Q: What does LDA give for a Bi-on-Te substitution (next to 3 Cd and 3 Mg) in CdMg4SeTe4 (space group R-3m, #166) (site fraction 1/12)?
A: The D(E) averaged from about 0.4 eV below to about 0.4 eV above EF is 0.201 states/eV per atom.

Q: What does PBEsol give for GaAlAsSb(11-20) surface (space group P3m1, #156) (8.4 Å thick film)?
A: The average nearest-neighbor distance ⟨dNN⟩ is 2.495 angstrom, the z_max − z_min of the slab's atomic positions is 7.202 angstrom and the minimum distance between any two atoms is 2.423 angstrom.